Simulation summary

ScPdCuAl [F-43m]; r²SCAN; 3d-projected electron count per Sc site in the occupied bands 1.9; normalized first moment of the occupied Sc 3d projected density of states about EF -2.46 eV; 4d-projected electron count per Pd site in the occupied bands 9.3; normalized first moment of the occupied Pd 4d projected density of states about EF -3.78 eV; 3d-projected electron count per Cu site in the occupied bands 9.7; normalized first moment of the occupied Cu 3d projected density of states about EF -3.38 eV
cobalt vanadium selenide (Co₂VSe₄) [Cm]; r²SCAN; magnetization M 0.43 μB per atom